First-principles data

Calculations on HfSiC2 in R3m, no. 160 (+1.5% [1-100] uniaxial strain) with r²SCAN yield a hole effective mass (harmonic mean over directions) of 1.034 m0.

Calculations on GeSn5N8 in I-4, no. 82 with GGA-PBEsol (remark: doubtful: the gap is so narrow that the bands may be inverted) yield a hole effective mass (harmonic mean over directions) of 1.658 m0.

Calculations on Hf2ZrTiO8 in I-42m (+0.8% uniaxial strain along [100]) with GGA-PBE yield a hole effective mass (harmonic mean over directions) of 1.691 m0, a strain energy per atom of 0.355 meV per atom and a tension-positive uniaxial stress of 1.543 GPa.

Calculations on a two-dimensional (2D) nanosheet of Mo2SSe3 (strained +1.6% along both in-plane axes) with optB86b-vdW yield a hole effective mass (harmonic mean over directions) of 3.019 m0.

With PBEsol+D3, we obtain for CdHgZn2S4 in P3m1, no. 156 (+3% equibiaxial strain in (0001)) a hole effective mass (harmonic mean over directions) of 0.335 m0.

Calculations on LuScO3 in P3m1, no. 156 with DFT-LDA yield a hole effective mass (harmonic mean over directions) of 0.859 m0.

With r2SCAN+rVV10, we obtain for Sn3SiO8 in Pmmm, no. 47 (+1% equibiaxial strain in (010)) a hole effective mass (harmonic mean over directions) of 1.986 m0.

With SCAN, we obtain for SnSiO4 in Ima2 (remark: doubtful) a hole effective mass (harmonic mean over directions) of 1.788 m0.

Calculations on CsRbO in F-43m, no. 216 (ε_biax = -1.5% in the (001) plane, all other strains zero) with GGA-PBE (remark: doubtful) yield a hole effective mass (harmonic mean over directions) of 2.256 m0.

Calculations on Ca2ZnP2 in I4/mmm, no. 139 with GGA-PBEsol (remark: doubtful: the gap is so narrow that the bands may be inverted) yield a hole effective mass (harmonic mean over directions) of 0.384 m0.

Calculations on Si2GeO6 in C222 (-1.2% biaxial strain in the (100) plane) with GGA-PBEsol (remark: doubtful) yield a hole effective mass (harmonic mean over directions) of 2.732 m0.

With PBE+D3, we obtain for a two-dimensional (2D) nanosheet of In3GaS4 (strained +0.5% along both in-plane axes) (remark: doubtful) a hole effective mass (harmonic mean over directions) of 7.274 m0.

With GGA-PBEsol, we obtain for Al6P2AsSb3 in Pmm2, no. 25 a hole effective mass (harmonic mean over directions) of 0.236 m0, an arithmetic mean of the Voigt and Reuss shear moduli of 34.45 GPa, a VRH-averaged elastic modulus E of 87.97 GPa, a Poisson's ratio (Hill) of 0.277 and an empirical-model Hv of 5.202 GPa.

With DFT-LDA, we obtain for tetragonal zircon BiVO4 in I41/amd (-1.2% uniaxial strain along [110]) a hole effective mass (harmonic mean over directions) of 0.739 m0, a strain energy per atom of 0.167 meV per atom and a tension-positive uniaxial stress of -0.313 GPa.

With GGA-PBEsol, we obtain for MgZnSn2O6 in R3, no. 146 (with the lattice vectors of MgZnGe2O6) a hole effective mass (harmonic mean over directions) of 1.752 m0.

With GFN1-xTB (tight binding), we obtain for ZrSnPt2S8 in C2/m, no. 12 a hole effective mass (harmonic mean over directions) of 0.789 m0, an arithmetic mean of the Voigt and Reuss shear moduli of 15.68 GPa, a VRH-averaged elastic modulus E of 40.64 GPa, a Poisson's ratio (Hill) of 0.296 and a vL (polycrystal) of 2.995 km/s.

Calculations on a two-dimensional (2D) nanosheet of GeBiInTe4 (strained +0.5% along both in-plane axes) with GLLB-SC (remark: doubtful) yield a hole effective mass (harmonic mean over directions) of 0.381 m0.

With GFN1-xTB (tight binding), we obtain for W3MoSe8 in Imm2, no. 44 (ε_biax = +1% in the (001) plane, all other strains zero) a hole effective mass (harmonic mean over directions) of 0.855 m0, a strain energy per atom of 1.534 meV per atom and a half-trace of the in-plane stress tensor (compression negative) of 1.237 GPa.

Calculations on InGaAl2O6 in R3 with r²SCAN (remark: doubtful) yield a hole effective mass (harmonic mean over directions) of 1.806 m0.

With PBE+rVV10L, we obtain for Sn3N4 in I-43d, no. 220 (remark: doubtful: the gap is so narrow that the bands may be inverted) a hole effective mass (harmonic mean over directions) of 1.140 m0.

Calculations on CaLa2Se4 in I-42d, no. 122 with GGA-PBEsol yield a hole effective mass (harmonic mean over directions) of 0.687 m0, an arithmetic mean of the Voigt and Reuss shear moduli of 35.18 GPa, a VRH-averaged elastic modulus E of 89.12 GPa, an elastic constant C11 of 126.6 GPa and an elastic constant C12 of 29.33 GPa.

With PBE+D4, we obtain for LaLuAl2O6 in I-42m, no. 121 (-2% equibiaxial strain in (001)) a hole effective mass (harmonic mean over directions) of 0.928 m0.

With revTPSS, we obtain for Zr3Sn3N8 in R3, no. 146 (remark: doubtful) a hole effective mass (harmonic mean over directions) of 3.064 m0.

With PBE+D3(BJ), we obtain for Sn4Se5S3 in Cm, no. 8 (+1.5% [001] uniaxial strain) (remark: doubtful) a hole effective mass (harmonic mean over directions) of 1.041 m0.

Calculations on W3MoS6Se2 in Imm2, no. 44 (-2% equibiaxial strain in (010)) with DFT-LDA yield a hole effective mass (harmonic mean over directions) of 0.812 m0, a strain energy per atom of 13.48 meV per atom and a half-trace of the in-plane stress tensor (compression negative) of -6.315 GPa.

With GGA-PBEsol, we obtain for LiNbO3-type MgSiO3 a hole effective mass (harmonic mean over directions) of 1.772 m0.

Calculations on BaCaZrTiO6 in F-43m with GGA-PBEsol (remark: doubtful) yield a hole effective mass (harmonic mean over directions) of 1.177 m0.

Calculations on WMoO6 in Pm, no. 6 (+2.4% equibiaxial strain in (001)) with rev-vdW-DF2 (remark: doubtful) yield a hole effective mass (harmonic mean over directions) of 1.930 m0.

With BLYP, we obtain for Cs2MnSnTe4 in Fddd (+3.6% uniaxial strain along [010], other dimensions held) a hole effective mass (harmonic mean over directions) of 0.369 m0, a maximum local spin moment of 4.573 μB, a strain energy per atom of 2.742 meV per atom and a tension-positive uniaxial stress of 0.496 GPa.

With GLLB-SC, we obtain for Ti2Si3C5 in P3m1, no. 156 (remark: doubtful) a hole effective mass (harmonic mean over directions) of 0.809 m0.

With WC, we obtain for trigonal Se a hole effective mass (harmonic mean over directions) of 0.453 m0. When it is measured, the hole mass is 1.4 m_e (trigonal, density-of-states).

With PBE+D3(BJ), we obtain for Li2Sn2O5 in Ccc2, no. 37 (+1% [010] uniaxial strain) a hole effective mass (harmonic mean over directions) of 3.304 m0.